First-principles data

Mg2HfSnO6 in R3 by r2SCAN shifted to the HSE06 gap -> refractive index in the long-wavelength limit 1.88, electronic dielectric constant 3.53, refractive index n (λ = 589 nm) 1.91, double refraction at long wavelengths 0.030, optical anisotropy Δn (589 nm) 0.031, constringence 47
KRuF6 in R-3m by r2SCAN shifted to the HSE06 gap -> refractive index in the long-wavelength limit 1.64, electronic dielectric constant 2.70, refractive index n (λ = 589 nm) 1.68, double refraction at long wavelengths 0.019, optical anisotropy Δn (589 nm) 0.018, constringence 27
K4Ba3PaO8 in C2/m by r2SCAN shifted to the HSE06 gap -> refractive index in the long-wavelength limit 2.11, electronic dielectric constant 4.47, double refraction at long wavelengths 0.790, optical anisotropy Δn (589 nm) 0.618, direct-transition absorption onset at α = 1 × 10⁴ cm⁻¹ 1.30 eV, calculated absorption onset relative to the band gap 0.05 eV
Rb2PdBr2Cl2 in Pmm2 by r2SCAN+rVV10 shifted to the HSE06 gap -> refractive index in the long-wavelength limit 1.75, electronic dielectric constant 3.07, refractive index n (λ = 589 nm) 1.80, double refraction at long wavelengths 0.215, optical anisotropy Δn (589 nm) 0.259, constringence 20
AgF2 in Immm by r2SCAN+rVV10 shifted to the HSE06 gap -> refractive index in the long-wavelength limit 1.95, electronic dielectric constant 3.79, refractive index n (λ = 589 nm) 2.12, double refraction at long wavelengths 0.728, optical anisotropy Δn (589 nm) 1.011, direct-transition absorption onset at α = 1 × 10⁴ cm⁻¹ 2.95 eV
Cs2EuAt4 in I4/mmm by r2SCAN+rVV10 shifted to the HSE06 gap -> refractive index in the long-wavelength limit 1.78, electronic dielectric constant 3.16, refractive index n (λ = 589 nm) 1.82, double refraction at long wavelengths 0.002, optical anisotropy Δn (589 nm) 0.003, constringence 22
Ba6Bi3Sb in P2_1/c by r2SCAN+rVV10 shifted to the HSE06 gap -> refractive index in the long-wavelength limit 2.97, electronic dielectric constant 8.81, refractive index n (λ = 589 nm) 3.71, double refraction at long wavelengths 0.088, optical anisotropy Δn (589 nm) 0.370, direct-transition absorption onset at α = 1 × 10⁴ cm⁻¹ 1.18 eV
CsHg2VCl8 in P-1 by r2SCAN+rVV10 shifted to the HSE06 gap -> refractive index in the long-wavelength limit 1.82, electronic dielectric constant 3.32, refractive index n (λ = 589 nm) 1.86, double refraction at long wavelengths 0.121, optical anisotropy Δn (589 nm) 0.135, constringence 27
YScI6 in C2 by r2SCAN shifted to the HSE06 gap with spin–orbit coupling -> refractive index in the long-wavelength limit 2.14, electronic dielectric constant 4.60, refractive index n (λ = 589 nm) 2.27, double refraction at long wavelengths 0.050, optical anisotropy Δn (589 nm) 0.074, constringence 10
PbInI2Cl in Cmcm by r2SCAN+rVV10 shifted to the HSE06 gap -> refractive index in the long-wavelength limit 2.47, electronic dielectric constant 6.11, refractive index n (λ = 589 nm) 2.70, double refraction at long wavelengths 0.199, optical anisotropy Δn (589 nm) 0.280, constringence 7.8
K3ScSb2S6 in C2/m by r2SCAN+rVV10 shifted to the HSE06 gap -> refractive index in the long-wavelength limit 2.76, electronic dielectric constant 7.63, refractive index n (λ = 589 nm) 3.23, double refraction at long wavelengths 0.409, optical anisotropy Δn (589 nm) 0.758, direct-transition absorption onset at α = 1 × 10⁴ cm⁻¹ 2.57 eV
Pr(NO3)3·6H2O in P-1 by r2SCAN+rVV10 shifted to the HSE06 gap -> refractive index in the long-wavelength limit 1.57, electronic dielectric constant 2.47, refractive index n (λ = 589 nm) 1.59, double refraction at long wavelengths 0.118, optical anisotropy Δn (589 nm) 0.125, constringence 48; vs experiment: refractive index 1.476 (at 589 nm, least principal value)
Cs3ThU2O9 in P3m1 by r2SCAN+U shifted to the HSE06 gap -> refractive index in the long-wavelength limit 2.05, electronic dielectric constant 4.21, refractive index n (λ = 589 nm) 2.11, double refraction at long wavelengths 0.002, optical anisotropy Δn (589 nm) 0.002, constringence 27
Cs2Pt3USe6 in Fmmm by r2SCAN+rVV10 shifted to the HSE06 gap -> refractive index in the long-wavelength limit 2.60, electronic dielectric constant 6.74, refractive index n (λ = 589 nm) 2.82, double refraction at long wavelengths 0.221, optical anisotropy Δn (589 nm) 0.309, direct-transition absorption onset at α = 1 × 10⁴ cm⁻¹ 1.82 eV
Na2SrPaS4 in I-4m2 by r2SCAN+rVV10 shifted to the HSE06 gap -> refractive index in the long-wavelength limit 2.14, electronic dielectric constant 4.57, refractive index n (λ = 589 nm) 2.24, double refraction at long wavelengths 0.038, optical anisotropy Δn (589 nm) 0.074, direct-transition absorption onset at α = 1 × 10⁴ cm⁻¹ 2.39 eV
Rb2PtTeS in Imm2 by r2SCAN+rVV10 shifted to the HSE06 gap -> refractive index in the long-wavelength limit 2.39, electronic dielectric constant 5.71, refractive index n (λ = 589 nm) 2.62, double refraction at long wavelengths 0.667, optical anisotropy Δn (589 nm) 0.944, direct-transition absorption onset at α = 1 × 10⁴ cm⁻¹ 2.68 eV
Bi6O5F8 in P1 by r2SCAN shifted to the HSE06 gap -> refractive index in the long-wavelength limit 2.07, electronic dielectric constant 4.27, refractive index n (λ = 589 nm) 2.12, double refraction at long wavelengths 0.069, optical anisotropy Δn (589 nm) 0.077, constringence 27
Cd3ZnBr8 in R-3m by r2SCAN+rVV10 shifted to the HSE06 gap -> refractive index in the long-wavelength limit 2.00, electronic dielectric constant 4.00, refractive index n (λ = 589 nm) 2.05, double refraction at long wavelengths 0.039, optical anisotropy Δn (589 nm) 0.043, constringence 27
PbAl2Sb2O7 in R32 by r2SCAN shifted to the HSE06 gap -> refractive index in the long-wavelength limit 1.94, electronic dielectric constant 3.78, refractive index n (λ = 589 nm) 2.00, double refraction at long wavelengths 0.076, optical anisotropy Δn (589 nm) 0.088, constringence 23
C14H13F3O5 in P-1 by r2SCAN+rVV10 shifted to the HSE06 gap -> refractive index in the long-wavelength limit 1.65, electronic dielectric constant 2.73, refractive index n (λ = 589 nm) 1.68, double refraction at long wavelengths 0.158, optical anisotropy Δn (589 nm) 0.179, constringence 34
KPaVO5 in C2/c by r2SCAN shifted to the HSE06 gap -> refractive index in the long-wavelength limit 2.01, electronic dielectric constant 4.05, refractive index n (λ = 589 nm) 2.22, double refraction at long wavelengths 0.146, optical anisotropy Δn (589 nm) 0.329, direct-transition absorption onset at α = 1 × 10⁴ cm⁻¹ 2.46 eV
cryolite-type Na3CuF6 in P21/c by r2SCAN shifted to the HSE06 gap -> refractive index in the long-wavelength limit 1.50, electronic dielectric constant 2.25, refractive index n (λ = 589 nm) 1.53, double refraction at long wavelengths 0.006, optical anisotropy Δn (589 nm) 0.007, constringence 22
KMnScF6 in P-31c by r2SCAN+U shifted to the HSE06 gap -> refractive index in the long-wavelength limit 1.42, electronic dielectric constant 2.02, refractive index n (λ = 589 nm) 1.43, double refraction at long wavelengths 0.024, optical anisotropy Δn (589 nm) 0.025, constringence 75
Zr7O11N2 in P1 by r2SCAN shifted to the HSE06 gap -> refractive index in the long-wavelength limit 2.27, electronic dielectric constant 5.14, refractive index n (λ = 589 nm) 2.33, double refraction at long wavelengths 0.018, optical anisotropy Δn (589 nm) 0.020, constringence 29